First-principles data

* Bi3SbSe3Te3 in R3m: rVV10 lowest optical phonon at the zone centre (negative if imaginary) 18.51 cm⁻¹
* Mg2TaN3 in C2/m: r2SCAN mean electronic relative permittivity 7.301, long-wavelength refractive index (mean over directions) 2.702
* Br6 In1 Na2 Sc1 in R3: PBEsol (remark: without LO-TO splitting) top optical phonon 230 cm⁻¹
* Ni3 O2 Se4 in R3: rVV10 bulk modulus 79 GPa